Compound; System; Functional; Remark; Shortest Si-Mo distance [Å]; Bader charge of the Si solute [e]; Expansion normal to the boundary, relative to the clean one [Å]
Si at the symmetric Σ5 (310)[001] tilt GB in Mo (bcc); substituting for Mo, 6.37 solute atoms per nm²; r2SCAN; the solute changed the boundary's structure; 2.47; -0.60; -0.39